{"compound": "gaseous As(vinyl)2", "system": "name: divinylarsenic", "method": "binary-encounter-Bethe (BEB) theory on G0W0 levels//ωB97X-D3(BJ)", "remark": "not checked against measurements", "E(σ_max) for electron-impact ionization [eV]": 65}
{"compound": "gaseous Si(OMe)3(OPh)", "system": "name: trimethoxy(phenoxy)silane", "method": "binary-encounter-Bethe (BEB) theory on G0W0 levels//ωB97X-D3(BJ)", "remark": "not checked against measurements", "E(σ_max) for electron-impact ionization [eV]": 79}
{"compound": "gaseous BiS", "system": "name: bismuth monosulfide", "method": "binary-encounter-Bethe (BEB) theory on G0W0 levels//ωB97X-D3(BJ)", "remark": "not checked against measurements", "E(σ_max) for electron-impact ionization [eV]": 50}
{"compound": "gaseous TeMeCl", "system": "name: chloro(methyl)tellurium", "method": "binary-encounter-Bethe (BEB) theory on G0W0 levels//ωB97X-D3(BJ)", "remark": "not checked against measurements", "E(σ_max) for electron-impact ionization [eV]": 60}
{"compound": "gaseous BiBr", "system": "name: bismuth monobromide", "method": "binary-encounter-Bethe (BEB) theory on G0W0 levels//ωB97X-D3(BJ)", "remark": "not checked against measurements", "E(σ_max) for electron-impact ionization [eV]": 51}
{"compound": "gaseous Sn(OH)(iPr-amd)", "system": "name: (N,N'-diisopropylacetamidinato)(hydroxo)tin", "method": "binary-encounter-Bethe (BEB) theory on Hartree-Fock orbitals with an ωB97M-V threshold", "remark": "not checked against measurements", "E(σ_max) for electron-impact ionization [eV]": 76}
{"compound": "gaseous nacnac", "system": "name: the neutral radical of the N,N'-dimethyl-2,4-pentanediiminato ligand", "method": "binary-encounter-Bethe (BEB) theory on G0W0 levels//ωB97X-D3(BJ)", "remark": "not checked against measurements", "E(σ_max) for electron-impact ionization [eV]": 74}
{"compound": "gaseous SiOF2", "system": "name: difluorooxosilicon", "method": "binary-encounter-Bethe (BEB) theory on G0W0 levels//ωB97X-D3(BJ)", "remark": "not checked against measurements", "E(σ_max) for electron-impact ionization [eV]": 102}
{"compound": "gaseous Zn(dmae)", "system": "name: (2-dimethylaminoethoxo)zinc", "method": "binary-encounter-Bethe (BEB) theory on G0W0 levels//ωB97X-D3(BJ)", "remark": "not checked against measurements", "E(σ_max) for electron-impact ionization [eV]": 82}
{"compound": "gaseous ZnEtCl", "system": "name: chloro(ethyl)zinc", "method": "binary-encounter-Bethe (BEB) theory on G0W0 levels//ωB97X-D3(BJ)", "remark": "not checked against measurements", "E(σ_max) for electron-impact ionization [eV]": 76}
{"compound": "gaseous SnH2Cl2", "system": "name: dichlorodihydridotin", "method": "binary-encounter-Bethe (BEB) theory on G0W0 levels//ωB97X-D3(BJ)", "remark": "not checked against measurements", "E(σ_max) for electron-impact ionization [eV]": 64}
{"compound": "gaseous TeCl3", "system": "name: tellurium trichloride", "method": "binary-encounter-Bethe (BEB) theory on G0W0 levels//ωB97X-D3(BJ)", "remark": "not checked against measurements", "E(σ_max) for electron-impact ionization [eV]": 64}
{"compound": "gaseous SiCl(OH)3", "system": "name: chlorotrihydroxysilane", "method": "binary-encounter-Bethe (BEB) theory on G0W0 levels//ωB97X-D3(BJ)", "remark": "not checked against measurements", "E(σ_max) for electron-impact ionization [eV]": 85}
{"compound": "gaseous GeMe(SiH3)", "system": "name: methyl(silyl)germanium", "method": "binary-encounter-Bethe (BEB) theory on G0W0 levels//ωB97X-D3(BJ)", "remark": "not checked against measurements", "E(σ_max) for electron-impact ionization [eV]": 56}
{"compound": "gaseous ZnEt(NiPr2)", "system": "name: (diisopropylamido)(ethyl)zinc", "method": "binary-encounter-Bethe (BEB) theory on G0W0 levels//ωB97X-D3(BJ)", "remark": "not checked against measurements", "E(σ_max) for electron-impact ionization [eV]": 76}
{"compound": "gaseous SF", "system": "name: sulfur monofluoride", "method": "binary-encounter-Bethe (BEB) theory on G0W0 levels//ωB97X-D3(BJ)", "remark": "not checked against measurements", "E(σ_max) for electron-impact ionization [eV]": 82}
{"compound": "gaseous GeH2(iBu)", "system": "name: dihydrido(isobutyl)germanium", "method": "binary-encounter-Bethe (BEB) theory on G0W0 levels//ωB97X-D3(BJ)", "remark": "not checked against measurements", "E(σ_max) for electron-impact ionization [eV]": 66}
{"compound": "gaseous SnH3(NiPr2)", "system": "name: (diisopropylamido)trihydridotin", "method": "binary-encounter-Bethe (BEB) theory on G0W0 levels//ωB97X-D3(BJ)", "remark": "not checked against measurements", "E(σ_max) for electron-impact ionization [eV]": 70}
{"compound": "gaseous SnF3(NH2)", "system": "name: amidotrifluorotin", "method": "binary-encounter-Bethe (BEB) theory on G0W0 levels//ωB97X-D3(BJ)", "remark": "not checked against measurements", "E(σ_max) for electron-impact ionization [eV]": 99}
{"compound": "gaseous SiCl3(SH)", "system": "name: trichloro(sulfanyl)silane", "method": "binary-encounter-Bethe (BEB) theory on G0W0 levels//ωB97X-D3(BJ)", "remark": "not checked against measurements", "E(σ_max) for electron-impact ionization [eV]": 67}
{"compound": "gaseous Si(vinyl)Cl", "system": "name: chloro(vinyl)silicon", "method": "binary-encounter-Bethe (BEB) theory on G0W0 levels//ωB97X-D3(BJ)", "remark": "not checked against measurements", "E(σ_max) for electron-impact ionization [eV]": 64}
{"compound": "gaseous SiCl2I", "system": "name: dichloroiodosilyl radical", "method": "binary-encounter-Bethe (BEB) theory on G0W0 levels//ωB97X-D3(BJ)", "remark": "not checked against measurements", "E(σ_max) for electron-impact ionization [eV]": 61}